Computed values

When calcium nitride (Ca8N5) [No. 216] is calculated with DFT-r2SCAN, the calculated density is 2.45 g/cm³, the signed distance to the hull of all other phases (positive above) is 44 meV/atom and the E_coh per atom is 4.02 eV/atom.
We ran DFT-r2SCAN on Sc3N2S [P63/mmc] and found that its ΔEf is -2.1 eV/atom.
We ran DFT-r2SCAN on the (011) surface of GaPSe2S2 [P222] (remark: perhaps lowered by a distortion) and found that its E_surf is 0.2 J/m2.
When SrRuB [P4/nmm] is calculated with r²SCAN with the coupling to phonons, the r2SCAN electronic specific heat coefficient γ, including any spin-orbit correction is 5.33 mJ/(mol K²).
We ran DFT-r2SCAN on zirconium niobium silicide (Zr2NbSi2) [No. 127] (spin-orbit: if heavy) and found that its phonon contribution to the resistivity at T = 300 K along the best-conducting axis is 13.88 micro-ohm cm, its maximum-to-minimum directional resistivity ratio is 1.14, its r2SCAN Ziman electron-phonon resistivity at 77 K, SOC-corrected where applicable is 1.55 micro-ohm cm, its temperature coefficient of the phonon-limited resistivity at 300 K (r2SCAN, with any spin-orbit correction) is 0.390 % per K, its Drude relaxation time at 300 K (r2SCAN, with any spin-orbit correction) is 25.3 fs and its Drude plasma frequency from r2SCAN, SOC-corrected where applicable is 3.66 eV.
When scandium indium telluride (ScInTe3) [No. 160] is calculated with DFT-HSE06, the calculated min. direct gap is 1.41 eV and the calculated Eg (with SOC) is 0.90 eV.
We ran DFT-r2SCAN on MnAl2O4 (manganese aluminate) [No. 74] and found that its magnetic moment is 0.0 Bohr magnetons per atom.
When C3 N1 Y8 [No. 166] is calculated with DFT-r2SCAN, the volume is 23 Å³ per atom.